With LAK ΔSCF on r2SCAN geometries, we obtain for an In atom (with a share of the trapped electrons; neighbours O at 2.07, 2.07 and 2.14 Å; nearest metal In at 2.66 Å; 2.84 Å from the defect) at an O vacancy holding one H (charge -1; as H on metal; the missing O was bonded to 1 In, 1 Ga and 1 Zn; nearest metals Zn at 1.5 Å, Ga at 2.0 Å, In at 2.8 Å, In at 3.2 Å and Ga at 3.3 Å) in melt-quenched amorphous InGaZnO$_4$ (quench rate 270 K/ps) (remark: not checked against measurements; a learned potential made the glass; it may ionize in a larger cell; metals trap two of the electrons, and in HSE06 such forms are almost never as stable as charge +1; without the cell's charged background, about 0.2 eV higher per unit of positive charge) a core-level In 3d binding-energy shift (relative to its element's mean in the defect-free film) of -0.54 eV.